Computed values

We ran r²SCAN on TiTaNbC<sub>3</sub> [Imm2] and found that its energy of formation is -0.81 eV/atom.

We ran r²SCAN on NaSr<sub>5</sub>Mn<sub>6</sub>O<sub>18</sub> [Cmc2<sub>1</sub>] and found that its energy of formation is -2.46 eV/atom.

We ran r²SCAN+rVV10 on K<sub>2</sub>La<sub>2</sub>Se<sub>3</sub> [R-3m] and found that its theoretical band gap is 0.00 eV.

When NaLi<sub>10</sub>Ca<sub>4</sub>NbSi<sub>4</sub>S<sub>20</sub> [I222] is calculated with r²SCAN+rVV10, the volume is 19.3 Å³/atom.

When Sr<sub>4</sub>NiFe<sub>3</sub>O<sub>12</sub> [Im-3m] is calculated with r²SCAN, the net moment is 0.60 μB/atom.

We ran r²SCAN on the (001) PdOsSbTe<sub>3</sub> surface [P2<sub>1</sub>] and found that its work function is 4.80 eV.

When SrLa<sub>3</sub>Mn<sub>2</sub>Ta<sub>2</sub>O<sub>12</sub> [P1] is calculated with r²SCAN, the density is 7.32 g/cm³, the energy above competing phases is 56 meV/atom and the cohesive energy is 6.66 eV/atom.

We ran r²SCAN on ThPt<sub>12</sub> [Immm] and found that its density is 19.23 g/cm³, its energy above competing phases is 57 meV/atom, its cohesive energy is 6.04 eV/atom and its states at Fermi level is 0.87 per eV per atom.